Computed values

With GGA-PBE, we obtain for ordered IrGe₀.₂₅Si₀.₇₅ in Pm, #6 a density of states within about 0.2 eV of the Fermi level of 0.498 states/eV per atom.

With GGA-PBEsol, we obtain for MoGe₂C₃ in P6₃mc, #186 (in the MoSi₂C₃ lattice) a mean distance to the nearest neighbour of 1.917 Å and a mean distance from the Ge site to its 4 nearest neighbours of 1.907 Å.

With RPBE, we obtain for PtNi₃Ge₄ in P4/mmm, #123 (at p = 15 GPa) a calculated band gap of 0.00 eV.

Calculations on Ca₃ZnO₄ in P-6m2, #187 with HSE06@PBE yield a calculated smallest direct gap of 3.808 eV.

Calculations on reidite (ZrSiO₄) (-0.5% equibiaxial strain in (001)) with GGA-PBE yield a strain normal to the (001) plane of 0.481 %.

With HSEsol, we obtain for Sn₂Ge₂SeSTe₂ in Pm, #6 (-1.5% equibiaxial strain in (001)) a calculated band gap of 0.53 eV.

Calculations on B4 ZnO (+2.4% strain applied along the [0001] axis) with HSEsol yield a calculated smallest direct gap of 2.235 eV. When unstrained ZnO (P63mc) is measured, the band gap is 3.44 eV.

Calculations on Ni2SiO4 in Fd-3m (spins ferromagnetic) with mBJ yield a net magnetic moment of 0.57 μB per atom.